Computed values

When rhombohedral Pd3Ni5 (R-3m) is calculated with DFT-LDA, the density of states within about 0.4 eV of the Fermi level is 1.598 states/eV per atom, the spin polarisation near the Fermi level is -54.04 % and the largest spin moment on one atom is 0.739 μB.
We ran r2SCAN+rVV10 on a Pd_Pt center in rhombohedral MgPt2Zn2Ga2 (R-3m) (sublattice concentration 1/8) and found that its density of states within about 0.4 eV of the Fermi level is 0.244 states/eV per atom.
When a Sb_W center in D019 WIr3 (P63/mmc) (25% Sb-doped) is calculated with DFT-LDA, the density of states within about 0.4 eV of the Fermi level is 0.558 states/eV per atom.
When a Sn_Nb center (next to 7 Mo and 1 Nb) in cubic Nb9Mo7 (Pm-3m) (sublattice concentration 1/18) is calculated with r2SCAN meta-GGA, the density of states within about 0.4 eV of the Fermi level is 0.754 states/eV per atom.
We ran HISS+SOC on orthorhombic Nb5Ir7 (Pmm2) and found that its density of states within about 0.4 eV of the Fermi level is 0.611 states/eV per atom.
We ran HSE06 hybrid DFT on a Sn_In center (4-fold site) in monoclinic Sr2Pd2In3 (C2/m) (sublattice concentration 1/12) and found that its density of states within about 0.4 eV of the Fermi level is 0.414 states/eV per atom.
When orthorhombic Fe2Ni (Pnma) is calculated with BLYP, the density of states within about 0.4 eV of the Fermi level is 0.946 states/eV per atom, the spin polarisation near the Fermi level is -47.65 % and the largest spin moment on one atom is 2.630 μB.
We ran DFT (PBEsol) on orthorhombic Y4IrTe3 (Cmmm) and found that its density of states within about 0.4 eV of the Fermi level is 0.618 states/eV per atom.
When a neutral Sc-on-Zn antisite in Sc3ZnO (Pm-3m) (40-atom cell) is calculated with DFT (PBEsol), the density of states within about 0.4 eV of the Fermi level is 0.671 states/eV per atom.
We ran DFT (PBEsol) on a neutral P_Zn center in tetragonal Pd5ZnP (P4/mmm) (cell size N_atoms = 28) and found that its density of states within about 0.4 eV of the Fermi level is 0.328 states/eV per atom.
We ran HSE06 hybrid DFT on tetragonal Ba2ScPd4Sb3 (P-4m2) and found that its density of states within about 0.4 eV of the Fermi level is 0.431 states/eV per atom.
When a Bi_Zr center (site 1 of 3) in trigonal Zr3MoAl2N2 (P3m1) (sublattice concentration 1/12) is calculated with r2SCAN meta-GGA, the density of states within about 0.4 eV of the Fermi level is 0.398 states/eV per atom.
When tetragonal Hf3Si2 (P4/mbm) is calculated with r2SCAN meta-GGA, the density of states within about 0.4 eV of the Fermi level is 0.618 states/eV per atom.
We ran rMS-RPBEl on a neutral Va_Au center in tetragonal Mg3Pt2Au (P4/mmm) (cell size N_atoms = 54) (remark: doubtful) and found that its density of states within about 0.4 eV of the Fermi level is 0.250 states/eV per atom.
When tetragonal MgScTi4Co6 (I4/mmm) is calculated with r2SCAN meta-GGA, the density of states within about 0.4 eV of the Fermi level is 0.387 states/eV per atom, the spin polarisation near the Fermi level is 65.33 %, the largest spin moment on one atom is 1.244 μB and the energy of mixing from ScTi2Co3 and MgTi2Co3 in the P4/mmm structure is -13.19 meV/atom.
We ran DFT (PBEsol) on orthorhombic Ti3C (Immm) and found that its density of states within about 0.4 eV of the Fermi level is 0.930 states/eV per atom.
When a neutral Ag interstitial in Ba2AgZn4Al3 (P-4m2) (40-atom cell) is calculated with v2-sregTM, the density of states within about 0.4 eV of the Fermi level is 0.479 states/eV per atom.
We ran vdW-DF2 on rhombohedral RuIr3O8 (R-3) and found that its density of states within about 0.4 eV of the Fermi level is 0.619 states/eV per atom.
When rhombohedral Be17Zr2 (R-3m) is calculated with optB88-vdW, the density of states within about 0.4 eV of the Fermi level is 0.165 states/eV per atom.
We ran r2SCAN meta-GGA on an As_Ge center in tetragonal BaPdGeSi2 (I4mm) (sublattice concentration 1/5) and found that its density of states within about 0.4 eV of the Fermi level is 0.320 states/eV per atom.
We ran HSE06 hybrid DFT on a Na_Sr center in tetragonal SrLa2Ag (P4mm) (sublattice concentration 1/8) and found that its density of states within about 0.4 eV of the Fermi level is 1.004 states/eV per atom.
When a Hg_Ga center in tetragonal Y2Zn4GaAl3 (P-4m2) (sublattice concentration 1/4) is calculated with DFT-LDA, the density of states within about 0.4 eV of the Fermi level is 0.283 states/eV per atom.
When a neutral Ba vacancy in BaAgIn6 (P4/mmm) (32-atom cell) is calculated with HSE06 hybrid DFT, the density of states within about 0.4 eV of the Fermi level is 0.308 states/eV per atom.
We ran LAK on AlB2-type TaB2 (P6/mmm) and found that its density of states within about 0.4 eV of the Fermi level is 0.308 states/eV per atom.
We ran r2SCAN+rVV10 on Al substituting for Zn in CaZn (R-3m) (1 in 14) and found that its density of states within about 0.4 eV of the Fermi level is 0.681 states/eV per atom.
When rhombohedral NaMo6Se8 (R-3) is calculated with GFN1-xTB (tight binding), the density of states within about 0.4 eV of the Fermi level is 0.818 states/eV per atom.
When Cu substituting for Co in Zr5CoSb3 (P63/mcm) (1 in 4) is calculated with DFT (PBEsol), the density of states within about 0.4 eV of the Fermi level is 0.690 states/eV per atom.
When trigonal Mg6IrPd2 (P-3m1) is calculated with r2SCAN meta-GGA, the density of states within about 0.4 eV of the Fermi level is 0.326 states/eV per atom.
We ran BLYP on Cr2NiB2 (P4/mbm) and found that its density of states within about 0.4 eV of the Fermi level is 0.744 states/eV per atom.
When a Cu_Co center (14-fold site) in tetragonal Fe6Co3Pt2Ni (P4mm) (16.7% Cu-doped) is calculated with TM, the density of states within about 0.4 eV of the Fermi level is 0.766 states/eV per atom, the spin polarisation near the Fermi level is -56.96 %, the net spin moment of the cell is 44.97 μB and the largest spin moment on one atom is 2.956 μB.
When monoclinic Sc3RhZn8 (Cm) is calculated with HSE06 hybrid DFT, the density of states within about 0.4 eV of the Fermi level is 0.358 states/eV per atom.
We ran DFT-LDA on a neutral H_i center in rock-salt ZrN (cell size N_atoms = 32) and found that its density of states within about 0.4 eV of the Fermi level is 0.305 states/eV per atom.